First-principles data

conversion of surface-bound Me-amd and H2O2 into surface-bound HMe-amd and OOH on rhodium (111), HMe-amd: N,N'-dimethylacetamidine, Me-amd: N,N'-dimethylacetamidinate | harmonic transition-state theory on RPBE//rev-vdW-DF2 (remark: further bonds break past the saddle) | log10 of the forward rate constant in s⁻¹ (200 °C, per site at unit coverages) 9.2 | log10 of the forward rate constant in s⁻¹ (300 °C, per site at unit coverages) 9.7 | log10 of the forward rate constant in s⁻¹ (400 °C, per site at unit coverages) 10.1
Ca-doped antipolar orthorhombic Pbca ZrO2 with 3.12% Ca on the cation sites and 1.56% charge-compensating O vacancies on the O sites, clamped to the polar phase's (001) plane at -1% biaxial strain, in its own lowest orientation, one quasi-random Zr31CaO63 cell | r²SCAN+rVV10 | mean Bader charge of Ca 1.58 e | mean Bader charge of Zr 2.69 e | mean Bader charge of O -1.35 e
the reaction Ru(CH2CHCHCH2)(CO)3(g) + 4 (CH3)2NNH2(g) → Ru(s) + 4 CH3NCH2(g) + 4 HCN(g) + 3 CO(g) + 7 H2(g) | RPBE//rev-vdW-DF2 (remark: this method missed its lab check, putting depositions too far uphill) | electronic reaction energy 7.80 eV | reaction free energy with each gas at 1 bar (200 °C) -3.27 eV | reaction free energy with each gas at 1 bar (300 °C) -5.13 eV | reaction free energy with each gas at 1 bar (400 °C) -7.01 eV
rutile TiO2, Al in an interstitial position (Al_i) | r²SCAN with HSE06 band edges + a polaron self-interaction correction (remark: a lower state may be missing; the host's gap is unsure) | transition level above valence band (+3/+2) 3.21 eV | transition level below conduction band (+3/+2) 0.17 eV
HfO2 (amorphous, bare surface), reaction Hf(NMe2)4 → Hf(NMe2)3* + NMe2* (Hf(NMe2)4 = tetrakis(dimethylamido)hafnium), 1.19 nm² cell | rev-vdW-DF2//r²SCAN+rVV10 (remark: r2SCAN+rVV10 missed its lab check on barriers; one patch of a glass that a learned potential made; other bonds change too) | transition-state energy (relative to the separated reactants) -2.93 eV
bond scission of adsorbed CH2NCH2 that gives CH2N* and CH2* on Si-terminated WSi2(112) with the tetragonal crystal structure | r²SCAN+rVV10//rev-vdW-DF2 (remark: the same calculation in rev-vdW-DF2 missed its lab check; the surface itself rearranges) | activation barrier from the adsorbed reactant 1.99 eV
CH3CH2OH* dissociation to CH2CH2OH* + H* at the (111) surface of nickel | optB88-vdW//rev-vdW-DF2 (remark: the same calculation in rev-vdW-DF2 missed its lab check) | activation barrier from the adsorbed reactant 0.87 eV | energy of the transition state relative to the gas-phase reactant 0.14 eV
vacuum-separated Hf0.5Zr0.5O2 (100) slab containing 6 cation planes and constructed from the non-centrosymmetric orthorhombic structure (space group Pca2_1), polar axis c, Hf and Zr in alternate planes, with 2 × (O replaced by NH) on each face per 26 Å² cell | LDA on r²SCAN+rVV10 geometries (remark: not checked against measurements; sensitive to the arrangement of H) | vacuum level at the polarization's positive face minus that at its negative face -0.15 eV
a shorted capacitor of wurtzite AlN (0001) between Ni-ended NiAl(001) electrodes, 8 cation planes thick, CsCl-type NiAl strained to fit the film, abrupt single-domain model | LDA on r²SCAN+rVV10 geometries (remark: the same calculation in HSE06 missed its lab check; the electrode is strained by up to 6.0%) | electron barrier (interface that the polarization points away from) 3.01 eV | electron barrier (interface that the polarization points toward) 2.42 eV | hole barrier (interface that the polarization points away from) 1.30 eV | hole barrier (interface that the polarization points toward) 1.89 eV
dissociation of CH2NH2* into CHNH2* and H* on Si-terminated hexagonal MoSi2(10-11) | harmonic transition-state theory on RPBE//rev-vdW-DF2 (remark: the surface itself rearranges) | log10 of the forward rate constant in s⁻¹ (200 °C) 5.4 | log10 of the forward rate constant in s⁻¹ (300 °C) 6.7 | log10 of the forward rate constant in s⁻¹ (400 °C) 7.7
(101) surface of α-cristobalite SiO2 with a single-silanol density of 4.9 nm⁻², intact adsorbed Al(iBu)3, coverage 0.61 per nm² | r²SCAN on r²SCAN+rVV10 geometries | shift of the vacuum level by the adsorbate (relative to the adsorbate-free surface) 0.12 eV
bimolecular oxidative-addition reaction between MoCl4(g) and N2H4(g) producing Mo(NH2)2Cl4(g) | ωB97M-V//ωB97X-D3(BJ) (remark: this method missed its lab check on transition metals' reaction enthalpies; the path may end in a higher isomer of the product) | reaction enthalpy at 298 K -40.3 kJ/mol | Gibbs energy of reaction at 100 °C and 1 bar 29.5 kJ/mol | Gibbs energy of reaction at 200 °C and 1 bar 47.7 kJ/mol | Gibbs energy of reaction at 300 °C and 1 bar 65.4 kJ/mol | Gibbs energy of reaction at 400 °C and 1 bar 82.8 kJ/mol